Simulation summary

- Cu2HgPbSSe3 in Cm: HSE06 formation energy -0.29 eV per atom
- triclinic ScZn2SbS5O in P1: PBEsol hole mass (harmonic mean over directions) 1.021 m_e, shear modulus (Hill average) 31.20 GPa, Young's modulus (Hill average) 83.14 GPa, highest zone-centre vibration of the computed cell 549.5 cm⁻¹, energy of mixing from ScZn2SbO6 and ScZn2SbS6 in the R3 structure 13.93 meV/atom, Poisson's ratio (Hill average) 0.332
- LuSe2 in C2/m: r2SCAN density 7.314 g/cm³, mean distance to the nearest neighbour 2.647 Å, lattice constant a 9.311 Å, lattice constant b 4.319 Å, lattice constant c 7.549 Å, β of the conventional cell 95.25 °
- tetragonal W4Rh in I4/mmm: HSE06 (remark: doubtful: it includes the strain energy of another functional's geometry) formation energy 0.23 eV per atom
- tetragonal NaClF in I4/mmm: TPSS formation energy -1.74 eV per atom
- orthorhombic Ba2PtAu in Amm2, at a pressure of 3 GPa: r2SCAN lattice constant a 4.678 Å, lattice constant c 11.66 Å, density 9.366 g/cm³, mean distance to the nearest neighbour 3.114 Å, shortest distance from Pt to its first shell of neighbours 2.962 Å, change in volume -6.288 %
- orthorhombic BaZnAgSnGe in Imm2: r2SCAN lowest optical phonon at the zone centre (negative if imaginary) 25.33 cm⁻¹
- CaPbSO6 in P312: HISS+SOC (remark: doubtful) hole mass (harmonic mean over directions) 7.281 m_e
- tetragonal B7N5P2 in I-4m2: HSE06 calculated smallest direct gap 2.007 eV
- tetragonal Cu3AsS4 in I-42m: r2SCAN density of states within about 0.2 eV of the Fermi level 0.075 states/eV per atom
- rhombohedral Hf2GaN in R3m, at a pressure of 10 GPa: MACE-MPA-0 (machine-learned potential) volume 14.6 Å³ per atom
- BeZnSe2 in P3m1, -4.5% uniaxial strain along [0001], other dimensions held: PET-MAD-S 1.6 (machine-learned potential) energy relative to the unstrained cell 20.70 meV/atom, uniaxial stress, positive in tension -7.631 GPa